| formula | space group | case | method | Bader charge on Ni [e] | local magnetic moment on Ni [Bohr magnetons] | Ω_rel [Å³] | shortest Ni-Si interatomic distance [angstrom] |
|---|---|---|---|---|---|---|---|
| TiSi2 | Cmcm | Ni substitutional on Ti (NiTi) | DFT (r2SCAN) | -0.53 | 0 | 0.5 | 2.17 |